Calculated properties

At the PET-OMat-S (machine-learned potential) level, tetragonal GaHf2Ti (space group P4/mmm) shows a cell volume per atom of 18.8 A^3/atom.

At the r²SCAN level, trigonal Ga3In3Lu2N8 (space group P3m1) shows a formation enthalpy of -0.64 eV per atom.